Computed values

crystal, space group, method, result
TlLa(SO4)2, R-3m, r2SCAN, hole eff. mass (ab plane) 2.0 m0; effective hole mass along the crystallographic c axis 47 m0
K2CrBr4, P4/mmm, r2SCAN+U+rVV10, effective hole mass along the crystallographic c axis 7.9 m0
stannite Cu2HgSiTe4, -, r2SCAN+rVV10, hole eff. mass (ab plane) 0.47 m0; effective hole mass along the crystallographic c axis 0.44 m0
monoclinic Rb2Ca2UO6, C2/m, r2SCAN, effective mass of holes in the b direction 2.8 m0; hole eff. mass (9° from ab-plane normal) 6.2 m0; hole effective mass at 9° from the a axis 12 m0
orthorhombic SrMg14FeO16, Pmmm, r2SCAN+U, effective hole mass parallel to a 12 m0; effective hole mass along the crystallographic c axis 41 m0
BaAcTcN4, P21/m, r2SCAN, effective mass of holes in the b direction 2.5 m0; m*h (3° off [101]) 4.1 m0; m*h (14° off [10−1]) 18 m0
BaAlF5, C2/c, r2SCAN, hole mass 4° off the bc-plane normal 5.2 m0; effective mass of holes in the b direction 7.0 m0
monoclinic Cs2Li2NiF6, C2/m, r2SCAN+U, hole eff. mass (14° from ab-plane normal) 22 m0; effective mass of holes in the b direction 28 m0; hole effective mass at 14° from the a axis 31 m0
triclinic C12H32Se2Si4, P-1, r2SCAN+rVV10, effective mass of holes in the b direction 2.4 m0
PtTi3S8, R-3m, r2SCAN+rVV10, hole eff. mass (ab plane) 0.23 m0; effective hole mass along the crystallographic c axis 5.6 m0
triclinic CuMn2Ti3(PO4)6, P1, r2SCAN+U, hole mass 13° off the bc-plane normal 26 m0
tetragonal Li2CaMoF8, I-4, r2SCAN+U, hole eff. mass (ab plane) 5.3 m0; effective hole mass along the crystallographic c axis 30 m0
triclinic Na2AgSnCl8, P-1, r2SCAN+rVV10, hole eff. mass (16° from ab-plane normal) 12 m0; hole effective mass at 6° from the a axis 26 m0
rhombohedral LiNbF6, R-3, r2SCAN, hole eff. mass (ab plane) 15 m0; effective hole mass along the crystallographic c axis 12 m0
monoclinic Zn(HSeO3)2·2H2O, P21/c, r2SCAN+rVV10, effective hole mass along the crystallographic c axis 5.8 m0; hole effective mass along a* 11 m0; effective mass of holes in the b direction 13 m0
Cs2USCl5, I4mm, r2SCAN+U, hole eff. mass (ab plane) 5.4 m0; effective hole mass along the crystallographic c axis 5.3 m0
tetragonal GaGeV8S16, P-4m2, r2SCAN, hole eff. mass (ab plane) 3.9 m0; effective hole mass along the crystallographic c axis 9.2 m0
orthorhombic Ba2SnS4, Pna21, r2SCAN+rVV10, effective mass of holes in the b direction 1.2 m0; effective hole mass along the crystallographic c axis 4.0 m0; effective hole mass parallel to a 7.7 m0
orthorhombic LiSb3O4I2, Amm2, r2SCAN, effective mass of holes in the b direction 0.47 m0; effective hole mass parallel to a 0.68 m0
monoclinic Fe2CrO5, C2/c, r2SCAN+U, effective mass of holes in the b direction 3.3 m0; hole eff. mass (10° from ab-plane normal) 5.0 m0; hole effective mass at 10° from the a axis 14 m0
hexagonal BaNdZn3GaO7, P63mc, r2SCAN, hole eff. mass (ab plane) 2.1 m0
double perovskite Sr2YbNbO6, -, r2SCAN, effective mass of holes in the b direction 7.1 m0; hole eff. mass (7° from ab-plane normal) 45 m0
triclinic LiTaTe3O12, P1, r2SCAN, m*h (10° off [011]) 4.4 m0; hole mass 7° off the bc-plane normal 5.0 m0; m*h (11° off [01−1]) 8.8 m0
hexagonal Rb3LuSi2O7, P63/mmc, r2SCAN, hole eff. mass (ab plane) 2.1 m0